Computed values

At the r2SCAN+D3(BJ)-ATM level, the (1 1 0) BaAuO$_{2}$ surface [#12] (thickness t = 14.7 Å) shows a work function of 5.4 eV. According to MACE-MPA-0 (machine-learned potential), the (1 0 0) LaRuIrGa$_{2}$ surface [#119] (thickness t = 8.7 Å) has a surface energy of 1.4 J/m².